DFT results

At the LDA level, ordered Ga0.5In0.5N (Cm, #8) shows a ΔH_f of -0.61 eV/atom.
According to PBEsol, Hf2WSiO8 (Pm) has a ΔH_f of -2.85 eV/atom.
According to TPSS, NiCu3Al4 (Pmmm, #47) (remark: doubtful: it includes the strain energy of another functional's geometry) has a ΔH_f of -0.30 eV/atom.
At the PBE level, ScPb2TaO6 (C2/m, #12) (remark: doubtful: it includes the strain energy of another functional's geometry) shows a ΔH_f of -2.37 eV/atom.
At the PET-OMat-S (machine-learned potential) level, W2MoCrC4 (Cm, #8) shows a ΔH_f of -0.11 eV/atom.
According to LDA, RuIrNi (I4mm, #107) (remark: doubtful: it includes the strain energy of another functional's geometry) has a ΔH_f of 0.07 eV/atom.
According to MACE-MPA-0 (machine-learned potential), HgBi3 (Pm-3m, #221) has a ΔH_f of 0.10 eV/atom.
According to PET-OMat-S+D3(BJ) (machine-learned potential), Rb2SrSnIBr5 (Pmmm, #47) has a ΔH_f of -1.74 eV/atom.
According to r2SCAN, RbAu4In6 (P-6m2, #187) has a ΔH_f of -0.32 eV/atom.
According to PBE, LaAl3C3 (P6_3/mmc, #194) (remark: doubtful: it includes the strain energy of another functional's geometry) has a ΔH_f of -0.13 eV/atom.
According to PBEsol, ordered Ge0.7Si0.3 (Imm2, #44) has a ΔH_f of 0.02 eV/atom.
According to PET-OMat-S (machine-learned potential), In3SbSeTe5 (Cm, #8) has a ΔH_f of -0.26 eV/atom.